Simulation summary

PET-OMat-S (machine-learned potential) predicts that CuPt-ordered In2AsSb (-0.8% biaxial strain in the (11-20) plane) has an energy relative to the unstrained cell of 1.109 meV/atom and a mean in-plane stress, positive in tension of -0.670 GPa.

r2SCAN gives RuPdGe2 (ruthenium palladium germanide) in Pmn21 (-1.5% biaxial strain in the (100) plane) an energy relative to the unstrained cell of 6.972 meV/atom and a mean in-plane stress, positive in tension of -4.780 GPa.

MACE-MPA-0 (machine-learned potential) predicts that W2MoN3 (tungsten molybdenum nitride) in P-6m2 (-3% uniaxial strain along [1-100], other dimensions held) has an energy relative to the unstrained cell of 23.03 meV/atom and a uniaxial stress, positive in tension of -26.50 GPa.

PBEsol gives MgZnSnO4 (magnesium zinc tin oxide) in Imma (+3% biaxial strain in the (001) plane, other dimensions held) an energy relative to the unstrained cell of 19.37 meV/atom and a mean in-plane stress, positive in tension of 8.607 GPa.

PBEsol predicts that InSbSeTe2 in Imm2 (+2.4% biaxial strain in the (001) plane, other dimensions held) (remark: doubtful) has an energy relative to the unstrained cell of 11.51 meV/atom.

SevenNet-0 (machine-learned potential) predicts that C1 Hf2 N2 Zr1 in C2 (-2.4% biaxial strain in the (001) plane) has an energy relative to the unstrained cell of 17.30 meV/atom and a mean in-plane stress, positive in tension of -9.759 GPa.

MACE-MPA-0 (machine-learned potential) gives RhCo3 in Cmmm (+1.6% biaxial strain in the (010) plane, other dimensions held) an energy relative to the unstrained cell of 8.216 meV/atom and a mean in-plane stress, positive in tension of 6.564 GPa.

GFN1-xTB (tight binding) gives boron arsenide in P63/mmc (+1% biaxial strain in the (0001) plane, other dimensions held) an energy relative to the unstrained cell of 5.734 meV/atom and a mean in-plane stress, positive in tension of 5.225 GPa.

PBE predicts that Li2TaNbO6 (lithium tantalum niobium oxide) in Pmm2 (+1.2% shear strain between [010] and [001]) has an energy relative to the unstrained cell of 0.230 meV/atom and a shear stress of 0.467 GPa.

r2SCAN gives the Hf-Ti-Ga compound Hf3Ti2Ga3 in P63/mcm (+2.4% biaxial strain in the (0001) plane, other dimensions held) an energy relative to the unstrained cell of 20.77 meV/atom and a mean in-plane stress, positive in tension of 7.578 GPa.

PET-MAD-S 1.6 (machine-learned potential) gives Mg5ZnO6 (magnesium zinc oxide) in C2/m (-1% biaxial strain in the (001) plane) an energy relative to the unstrained cell of 2.183 meV/atom and a mean in-plane stress, positive in tension of -3.800 GPa.

PBEsol predicts that WZ indium arsenide (-1% biaxial strain in the (11-20) plane) has an energy relative to the unstrained cell of 1.784 meV/atom and a mean in-plane stress, positive in tension of -1.006 GPa.